Q: What does r²SCAN on r²SCAN+rVV10 geometries give for a surface Hf atom (bonded to 6 O, and to N of the adsorbate; 0.9 Å below the adsorbate-free surface's top heavy atom) beside reacted SiMe2(NMe2)2 (split into C4H12NSi (on Hf and O) and C2H6N (on Hf)) on pristine (-111) facet of m-HfO2 (adsorption density 0.76 nm⁻²) (remark: other products may be lower)?
A: The ground-state q_Bader(Hf) is 2.64 e and the Bader atomic charge q(Hf) in the core-hole final state, hole charge counted is 2.75 e.